First-principles data

DFT (r2SCAN) gives an O vacancy with added Cl near the interface of amorphous SiO2 on amorphous InGaZnO4 (5.6 Å into the amorphous SiO2 from interface 1) (remark: one site in one model; shallow levels aren't counted) a stable charge across the gap of amorphous InGaZnO4 of 1 e.
TASK gives Sn substituting for Ga near the a-HfO2/a-InGaZnO4 interface (depth in a-InGaZnO4 = 2.4 Å, relative to interface 2) (remark: one site in one model; shallow levels aren't counted) a stable charge across the gap of amorphous InGaZnO4 of 1 e.
DFT (r2SCAN) predicts that C substituting for O near the a-Al2O3/a-InGaZnO4 interface (depth in a-InGaZnO4 = 6.9 Å, relative to interface 1) (remark: one site in one model; shallow levels aren't counted; includes a wider rearrangement of the stack) has a stable charge across the gap of amorphous InGaZnO4 of 6 e.